Simulation summary

Calculations on Fe2Si (P-3m1) (+1.5% shear strain between [0001] and [11-20]) with PBEsol+DMFT yield a calculated bandgap energy of 0.00 eV.
With SG4, we obtain for L12 Pt3Ag (Pm-3m) (remark: doubtful) a Fermi velocity averaged over the Fermi surface of 4.050 10⁵ m/s.